With r2SCAN+rVV10, we obtain for the CrB(010) [Cmcm]/AuSn4(010) [Ccce] interface a work of separation W_sep of 3.10 J/m^2, a shortest nearest-neighbour distance across the interface of 2.60 angstrom and an interfacial contact potential of -0.131 eV.
Calculations on the MoB(001) [I4_1/amd]/GaSb(110) [F-43m] interface, coincidence cell 2 with r2SCAN+rVV10 (remark: this method failed a lab check: work of separation) yield a work of separation W_sep of 1.53 J/m^2.
With r2SCAN+rVV10 with HSE06 band edges, we obtain for In(101) deposited on Nb2O5(111) an electron barrier height of 0.460 eV.
With r2SCAN+rVV10 with HSE06 band edges, we obtain for monolayer CdI2 stacked on monolayer WSe2 (remark: this method failed a lab check: barrier for holes) a valence band offset ΔEv (positive if lower in CdI2) of 1.43 eV.